formula & space group & method & result \\
\hline
Pd$_4$LaBa$_5$ & No. 12 & r2SCAN & elastic constant (C11) 42.0 GPa; elastic constant (C12) 12.6 GPa; elastic constant (C13) 11.0 GPa; elastic constant (C22) 39.6 GPa; elastic constant (C23) 17.0 GPa; elastic constant (C33) 29.1 GPa \\
CuTlF$_5$ & No. 15 & r2SCAN & hole mass (normal to the bc plane) 2.5 m_e; hole mass (along c) 6.9 m_e; hole mass (along b) 24 m_e \\
KLiIBr & P3m1 & r²SCAN shifted to the HSE06 gap+SOC & refractive index at long wavelengths 1.69; electronic permittivity 2.85; refractive index at 589 nm 1.72; birefringence at long wavelengths 0.016; birefringence at 589 nm 0.020; Abbe number 30 \\
Rh$_2$ScSr & No. 123 & r2SCAN & electrons per atom (filled shells, Sc 3d) 1.7; band centre from the Fermi level (filled shells, Sc 3d) -2.29 eV; electrons per atom (filled shells, Rh 4d) 8.7; band centre from the Fermi level (filled shells, Rh 4d) -1.97 eV \\
RbYPuCl6 & P-31c & r²SCAN+rVV10 & formation energy -2.47 eV/atom \\
CuPd$_9$Sb$_2$ & No. 123 & r2SCAN & electrons per atom (filled shells, Sb 5p) 3.0; band centre from the Fermi level (filled shells, Sb 5p) -4.85 eV \\
Ga$_4$Ru$_5$Hf & No. 123 & r2SCAN & reflectance (450 nm) 43 %; reflectance (550 nm) 43 %; reflectance (633 nm) 37 %; reflectance (650 nm) 36 % \\
Tutton salt Tl$_2$Zn(SO$_4$)$_2$·6H$_2$O & - & r2SCAN & bulk modulus 29 GPa \\